DFT results

## rhombohedral SrNi4O8 in No. 166, (0001) face, slab: large
the study of adsorption in HSE06 (starting from r²SCAN's structures) results
H2O adsorption energy (HSE06): -1.33 eV